DFT results

1. Al3Ta5 (space group Fmmm), neutral B_{i} defect, 32-site supercell: SCAN average DOS within approximately ±0.4 eV of the Fermi level 0.474 states/eV per atom
2. NiAuIn2 (space group P-3m1), (10-10) surface, 7.2 Å film: PET-OMat-S (machine-learned potential) specific surface energy 0.62 J m⁻²
3. BiSbSTe2 (space group Cm): rev-vdW-DF2 volume per atom 30.6 Å^3/atom
4. SnSc3O (space group P4/mbm), (100) surface plane, thickness t = 6.2 Å: HSE06 theoretical bandgap 0.00 eV
5. In3Mg4 (space group P6_3/m), (0001) surface plane, thickness t = 7.9 Å: HSE06 work function 3.81 eV
6. HfZrTi2Mn2Ru2 (space group P-4m2): MACE-MPA-0 (machine-learned potential) mixing energy relative to ZrTiMnRu and HfTiMnRu in the F-43m structure 0.015 meV/atom
7. AuCuRb2Cl2Br4 (space group I4/mmm), Se_{Br} defect, 1 out of 12: HSE06 theoretical gap between the highest occupied and lowest unoccupied levels 1.009 eV, net spin magnetic moment per cell 1 μB, maximum atom-resolved spin moment 0.541 μB
8. Ga2Pd2GdSi (space group Cmmm): PBEsol Si–neighbour distance averaged over the 8 closest atoms 2.581 Å
9. AlSc2Y2N5 (space group C2/m), (100) surface plane, thickness t = 18.8 Å: r2SCAN mean NN distance 2.154 Å, film thickness (nucleus to nucleus) 17.60 Å, minimum atomic pair distance r_min 1.849 Å
10. SnCdNaKS4 (space group I-4), Au_{Cd} defect, 1 out of 4: PBEsol+SOC net spin magnetic moment per cell 0.991 μB, maximum atom-resolved spin moment 0.288 μB, maximum absolute site-resolved orbital moment m_orb 0.164 μB
11. Sc6Sb5Te (space group C2/m), (010) surface, 12.3 Å film: r2SCAN work function 4.07 eV
12. Ru2HfSi2 (space group I4/mmm), Ge_{Si} defect, 1 out of 10: PET-OMat-S (machine-learned potential) energy of substitution 0.91 eV
13. Be2ZnCdSi4P8 (space group C2): optB86b-vdW average DOS within approximately ±0.4 eV of the Fermi level 0.103 states/eV per atom
14. Al2Pd (space group Fm-3m), Mo_{Al} defect, 1 out of 32: r²SCAN+D3(BJ) average DOS within approximately ±0.4 eV of the Fermi level 0.380 states/eV per atom
15. NbCuK2S4 (space group Fddd), Zn_{Cu} defect, 1 out of 4: HSE06 theoretical largest Eg near the Fermi energy 2.268 eV, theoretical gap between the highest occupied and lowest unoccupied levels 0.417 eV, net spin magnetic moment per cell 1 μB, maximum atom-resolved spin moment 0.615 μB
16. In3Sr7O2 (space group P2/m), Zn_{In} defect (next to 2 In and 10 Sr), 1 out of 6: r²SCAN+SOC (remark: doubtful: it includes the strain energy of another functional's geometry) energy of substitution 1.25 eV